crystal	space group	case	functional	result
GeSi7C8	P3m1	+0.75% uniaxial strain along [0001]	PET-OMAD-S (machine-learned potential)	energy relative to the unstrained cell 0.922 meV/atom; uniaxial stress, positive in tension 3.715 GPa
TaNa$_4$O$_4$	I4/m	-	PBE	formation energy -1.8 eV per atom
NbTiN$_2$	P4/mmm	[001] axis strained uniaxially by +0.5%	PET-OMAD-S (machine-learned potential)	volume 10 Å³ per atom
In$_4$CuAg	I422	(110)-plane biaxial strain: -3%	SevenNet-l3i5 (machine-learned potential)	energy relative to the unstrained cell 6.064 meV/atom; mean in-plane stress, positive in tension -1.589 GPa